- Sc6Rh5Au (space group Cmmm): r²SCAN N(EF) including spin-orbit coupling 0.50 per eV per atom
- KH4C2PO6 (space group P2_1): r2SCAN shifted to the HSE06 gap static refractive index n(0) 1.53, high-frequency relative permittivity 2.34, index of refraction n for 589 nm light 1.54, long-wavelength refractive-index anisotropy 0.049, double refraction for 589 nm light 0.050, Vd 77
- zirconium tin carbide MAX phase: HSE06 theoretical band-gap energy 0.00 eV
- monoclinic cobalt monogermanide: r²SCAN L* (CIELAB colour) 73, CIELAB a* 3, yellowness (b*) 2, C* value in CIELAB color space 3